First-principles data

Li3SbS4 (P-43m, no. 215) by SCAN+rVV10 => calculated direct band gap 1.595 eV
Si2SnGe (Cc, no. 9), uniaxial strain ε = +2% along [001] by HSEsol => calculated direct band gap 1.008 eV, strain energy per atom 3.891 meV atom⁻¹, uniaxial tensile stress (negative in compression) 2.657 GPa
AlBN2 (R3m, no. 160), (0001) plane strained biaxially by +3% by HSE => calculated direct band gap 5.335 eV
In4AlSb4As (Imm2) by r2SCAN+SOC (remark: doubtful: the gap is so narrow that the bands may be crossed or inverted) => calculated direct band gap 0.059 eV
Al2GaSb3 (R3) by DD-RSH-CAM => calculated direct band gap 1.093 eV
Zn2HgSTe2 (Imm2, no. 44) by HSE => calculated direct band gap 1.080 eV
Al2BP2As (P3m1, no. 156), (0001) plane strained biaxially by +0.5% by B3LYP => calculated direct band gap 2.555 eV
RbC2O2 (C2/m, no. 12), using the CsC2O2 cell parameters by HSE => calculated direct band gap 4.401 eV